Calculated properties

Formula & Case & Method & Remark & Initial-state contribution to the Ga 1s binding energy shift from the average over Ga atoms in the defect-free film [eV] & Ga 1s binding energy shift in the initial-state approximation, relative to the same atom without the defect [eV] \\
\hline
underdense amorphous InGaZnO$_4$ of density 5.24 g/cm³ & Ga atom (bonded to 4 O; 3.85 Å from the defect) at an O vacancy holding one H (charge +1; as H on metal; the missing O was bonded to 1 In, 1 Ga and 1 Zn; nearest metals In at 2.1 Å, Zn at 2.4 Å, Ga at 3.3 Å, In at 3.5 Å and Zn at 3.7 Å) & DFT-r2SCAN & not checked against measurements; a learned potential made the glass; includes a lasting rearrangement of the glass; without the cell's charged background, about 0.2 eV higher per unit of positive charge; with the core hole its sign may differ & 0.22 & 0.10 \\